Calculated properties

Task: estimate the rVV10 result for Ta5NbC3Se6 in Cm.
Answer: calculated band gap 0.00 eV

Q: What does r²SCAN+D3(BJ) give for AuZn4Ga in P4/mmm?
A: The near-Fermi-level density of states (DOS, window half-width ≈ 0.4 eV) is 0.210 states/eV per atom.

Task: estimate the B1WC result for ordered Cu2HfSe2.5S0.5 in Pm, monoclinic.
Answer: strong optical absorption onset E_onset at 10 μm⁻¹ 2.465 eV, R at 589 nm 31.05 %, real refractive index (589 nm) 3.493, imaginary refractive index (589 nm) 0.279, real refractive index (193 nm) 2.128 and imaginary refractive index (193 nm) 1.410

Q: What does r²SCAN give for an iridium substitutional on palladium (6-fold site) in MgPd3O6 in Cmmm, orthorhombic (substituted fraction x = 1/12)?
A: The cell parameter a is 7.090 Å, the length of lattice vector b is 9.887 Å, the c-axis lattice parameter is 3.137 Å, the ⟨d_NN⟩ (dopant site, 6-fold coordination) is 1.987 Å and the relative change in volume per atom is 0.333 %.

Task: estimate the r²SCAN result for Ba4PdAg3 in Pmm2.
Answer: near-Fermi-level density of states (DOS, window half-width ≈ 0.4 eV) 0.671 states/eV per atom

Task: estimate the r²SCAN result for a neutral Nb vacancy in HfTa2Nb2C5 in R-3m (40-atom cell).
Answer: average outward relaxation of the first-neighbor shell around the defect 0.061 Å and largest host-atom relaxation distance 0.076 Å

Task: estimate the r²SCAN result for SnGe7Se7Te in Pmm2.
Answer: cell parameter a 3.936 Å, length of lattice vector b 11.54 Å and c-axis lattice parameter 8.691 Å

Task: estimate the r²SCAN result for ordered Ta0.5Nb0.5Ni2Cu in Pmm2, orthorhombic.
Answer: volume 12.4 Å³ per atom

Q: What does PET-OMat-S (machine-learned potential) give for Hf5TiPdSb in Pmm2, orthorhombic?
A: The compression modulus is 114 GPa.

Q: What does vdW-DF-cx give for K2AuI3Br2 in P-1, triclinic (remark: doubtful)?
A: The m_h* (harmonic average over directions) is 0.128 m_0.

Task: estimate the r²SCAN+SOC result for PtTe5 in P2/m, monoclinic.
Answer: near-Fermi-level density of states (DOS, window half-width ≈ 0.2 eV) 0.220 states/eV per atom

Task: estimate the HSE result for a nitrogen substitutional on oxygen (site 1 of 2) in Ba2SrFeO6 in I4/m, tetragonal (substituted fraction x = 1/24).
Answer: total magnetization of the cell 17 μ_B and highest spin magnetic moment among all atomic sites 2.703 μ_B

Task: estimate the r²SCAN+D3(BJ) result for an atomically thin sheet of SrTl2O2 in R-3m, rhombohedral (layer count 3).
Answer: ionization potential 5.15 eV

Task: estimate the MACE-MPA-0 (machine-learned potential) result for a ruthenium substitutional on rhodium in A15 Cr3Rh (substituted fraction x = 1/8).
Answer: substitutional energy 0.11 eV

Task: estimate the MACE-MPA-0 (machine-learned potential) result for ordered Mg0.4Cd0.6Se0.2Te0.8 in R3m, rhombohedral.
Answer: enthalpy of formation -0.69 eV atom⁻¹

Q: What does r²SCAN+SOC give for a neutral scandium-on-gold antisite defect in Sc3Au2CuZn3 in P31m, trigonal (pure-element reservoirs, 27-atom supercell) (remark: doubtful: it includes the strain energy of another functional's geometry)?
A: The E_f is 3.04 eV.

Q: What does GGA-PBEsol give for the (100) facet of PuRu2Si2 in I4/mmm, tetragonal (4.1 Å thick film)?
A: The E_surf is 2.26 J m-2.

Q: What does MS-B86bl give for a tin substitutional on aluminum in La5Pd2Al in Fmmm, orthorhombic (substituted fraction x = 1/4)?
A: The near-Fermi-level density of states (DOS, window half-width ≈ 0.4 eV) is 1.123 states/eV per atom.

Task: estimate the TM result for the (100) facet of Nb4N5 in I4/m, tetragonal (13.7 Å thick film) (remark: doubtful: the cell may not be fully relaxed).
Answer: work function φ 3.08 eV

Q: What does DFT-LDA give for La4PtSeS2 in P2/m, monoclinic?
A: The near-Fermi-level density of states (DOS, window half-width ≈ 0.4 eV) is 0.683 states/eV per atom.

Task: estimate the GGA-PBEsol result for an antimony substitutional on silicon (4-fold site) in Sr2Pd4ZnSi3 in P-4m2, tetragonal (substituted fraction x = 1/12).
Answer: near-Fermi-level density of states (DOS, window half-width ≈ 0.4 eV) 0.492 states/eV per atom

Task: estimate the GGA-PBEsol result for a neutral vacant sulfur site (site 2 of 2) in ordered Ba0.5Sr0.5CuSF in P4mm, tetragonal (pure-element reservoirs, 32-atom supercell).
Answer: E_f 3.16 eV

Task: estimate the DFT-LDA result for a molybdenum substitutional on tantalum in cubic Laves phase TaCr2 (x_Mo = 25%).
Answer: near-Fermi-level density of states (DOS, window half-width ≈ 0.4 eV) 1.208 states/eV per atom

Q: What does r²SCAN+SOC give for CsLiTlBi in R3m (remark: doubtful: it includes the strain energy of another functional's geometry)?
A: The enthalpy of formation is -0.45 eV atom⁻¹.